Computed values

cubic CdTe, silver–sodium complex (Ag_Cd–Na_Cd), charge state 0, Cs symmetry / RPBE at r²SCAN's lattice / mean Na–Te distance over 3 neighbors of the defect Na atom in a 64-site cell with one k-point: 3.120 Å
N in-diffusion at Al-terminated RuAl(100), most weakly bound atom of a 9.8 atoms/nm² N adlayer (7 per cell), the rest remaining adsorbed, from its most stable subsurface site within 2.15 Å of the surface to its most stable site at a depth of 2.15–4.3 Å / r²SCAN+rVV10 on rescaled rev-vdW-DF2 geometries (remark: not checked against measurements; the saddle leads to a state with another adatom moved; not the effective barrier, as the route passes a lower minimum that would trap the atom) / saddle-point energy relative to the initial site, ZPE not included: 2.11 eV
O on N's site with added H near the interface of Si3N4 on the polar faces of Al0.25Ga0.75N, cation-polar (0001) Al0.25Ga0.75N/Si3N4 interface #1, site 4.1 Å into Al0.25Ga0.75N / r2SCAN (remark: one site in one model; a metastable level in HSE06; the passivant doesn't stay bonded at the defect; the same calculation in HSE06 missed its lab check) / (+1/0) charge transition level above the VBM of Al0.25Ga0.75N: 0.82 eV
single P adatom on bare CoSi2(111), ending in a Si-Co-Si trilayer / RPBE (remark: the same calculation in r2SCAN+rVV10 missed its lab check on barriers) / activation energy for adatom hopping along the easiest direction: 0.404 eV
the reaction Al(CH3O)(CH3)* → Al(CH3)* + CH3O* on Al-terminated D023-ZrAl3(110) / harmonic transition-state theory on RPBE//rev-vdW-DF2 / log10 of the forward rate constant in s⁻¹ at 200 °C: 5.2 / log10 of the forward rate constant in s⁻¹ at 300 °C: 6.4 / log10 of the forward rate constant in s⁻¹ at 400 °C: 7.3 / log10 of the reverse reaction rate per site in s⁻¹ at unit coverages and 300 °C: 7.2
the aqueous cleavage of the Si-N bond of Si(NH2)(OH)2-NH2 (a cluster model of silicon nitride) by HO2⁻ (keeping its O-O bond), 3 further explicit waters, etchant at 1 mol/L, a second alternative to the lowest path found, associative path / ωB97M-V/C-PCM//B3LYP-D4 (remark: this method missed its lab check; ωB97M-V's Si-N barriers are far below those from measured etch rates) / Gibbs energy of activation at 25 °C taken as the largest increase from the reactants or any preceding minimum: 60.8 kJ/mol
bare (100) facet of NiO, etch step NF3(g) → F (on 1 Ni) + NF2 (on 1 Ni) (NF3 breaking its N-F bond), cell area 1.38 nm² / r²SCAN+rVV10 (remark: no Hubbard U) / interatomic F-N distance in the activated complex (bond cleaved by the reaction): 1.66 Å / lower bound on the imaginary-mode wavenumber of the transition state: 599 cm⁻¹
amorphous InGaZnO4 of low density (4.75 g/cm³), Ga atom (bonded to 5 O; 3.08 Å from the defect) at an O vacancy with one H 3.0 Å away (charge -1; as H on metal; the missing O was bonded to 2 In and 1 Zn; the metals nearest to the vacant site are In at 1.4 Å, In at 2.4 Å, Zn at 2.6 Å, Ga at 3.1 Å and In at 3.7 Å) / r2SCAN (remark: such values missed their lab check; a learned potential made the glass; metals trap two of the electrons, and in HSE06 such forms are almost never as stable as charge +1) / gallium-71 quadrupolar coupling C_Q: -16.8 MHz / η (EFG): 0.62
gaseous CuCl(C2Me2), name: (2-butyne)chlorocopper / binary-encounter-Bethe (BEB) theory on G0W0 levels//ωB97X-D3(BJ) (remark: not checked against measurements) / total cross section for ionization by electron impact at 10 eV: 0.153 Å² / total cross section for ionization by electron impact at 12 eV: 0.861 Å² / total cross section for ionization by electron impact at 15 eV: 2.24 Å² / total cross section for ionization by electron impact at 20 eV: 5.10 Å² / total cross section for ionization by electron impact at 30 eV: 9.80 Å² / total cross section for ionization by electron impact at 50 eV: 14.3 Å²
CCHCHC(O)CCHCHC(ads) → CCHCHCCO(ads) + CHCHC(ads) on Pt(111) / harmonic transition-state theory on RPBE//rev-vdW-DF2 / log10 of the forward rate constant in s⁻¹ at 200 °C: 3.8 / log10 of the forward rate constant in s⁻¹ at 300 °C: 5.6 / log10 of the forward rate constant in s⁻¹ at 400 °C: 7.0 / log10 of the reverse reaction rate per site in s⁻¹ at unit coverages and 300 °C: 1.4
2H-AlN, boron–hafnium complex (B_Al–Hf_Al), lowest-energy configuration for each charge state / HSE06 (remark: the spin is unsure; not checked against measurements) / lowest of the three principal elastic dipole components, charge -1, Fermi level pinned to the VBM (positive = lattice dilation): -3.8 eV / elastic dipole tensor, middle principal component, q = -1, E_F at VBM, positive if the defect expands the lattice: 8.3 eV / highest elastic dipole principal value for the defect with charge -1, Fermi level at the top of the valence band (expansion positive): 19.1 eV
C on O's site near the interface of amorphous Al2O3 on β-Ga2O3(-201), 0.8 Å from interface 1 on the β-Ga2O3 side / r2SCAN (remark: one site in one model; a metastable level in HSE06; the same calculation in HSE06 missed its lab check) / ε(+1/0) above the β-Ga2O3 valence band maximum: 1.05 eV
intermetallic Ni2Al3 in P-3m1, #164, freestanding 1.4-nm-thick (11-20)-oriented thin film, decomposed using atomic-sphere projections, conduction along [0001] at 300 K, film of 7 atomic planes / r2SCAN / G_layer/G_total (ballistic, layer 1 from the top, Al/Ni): 18.5 % / G_layer/G_total (ballistic, layer 2 from the top, Al/Ni): 14.6 % / G_layer/G_total (ballistic, layer 3 from the top, Al/Ni): 11.4 % / G_layer/G_total (ballistic, layer 4 from the top, Al/Ni): 11.2 %
(0001)-oriented β-Si3N4 with 6.0 NH2 and 6.0 NH surface species per nm², band of the antisymmetric N-H stretch of NH2 bonded to Hf (one mode per cell) at the reacting site before the step N-Hf(NH2)(NEtMe)2* + NH3 → N-Hf(NH2)2(NEtMe)* + HNEtMe (earlier: Hf(NEtMe)4 binds at N-H and loses NEtMe as HNEtMe, then NH3 replaces the grafted group's NEtMe with NH2, releasing HNEtMe), simulation cell of 1.5 nm² / PBEsol / mean bond distance of the stretching bonds: 1.023 Å
amorphous Ga2O3, Ga atom (bonded to 4 O at 1.82 to 1.87 Å) (the higher in coupling of 2 such), defect-free, quenched sample 8 / HSE06 on r²SCAN geometries (remark: such values missed their lab check; a learned potential made the glass; the sign means little, as η is near 1) / gallium-71 quadrupolar coupling C_Q: 20.7 MHz
sapphire (Al2O3), carbon–silicon complex (C_O–Si_Al), charge -3, atom: Al with 5 O at 1.77 to 2.22 Å and 1 C at 1.89 Å, 1.9 Å from the defect / PBEsol ΔSCF on r²SCAN geometries (remark: such values missed their lab check, which had only other elements) / Al 2p core-level shift relative to the perfect crystal: -2.44 eV